DFT results

compound & space group & method & magnetic moment per atom [Bohr magnetons per atom] \\
\hline
LiCdCrF6 & P-31c & r2SCAN meta-GGA & 0.33 \\
Co4SiO7 & P63 & PBE+U & 0.75 \\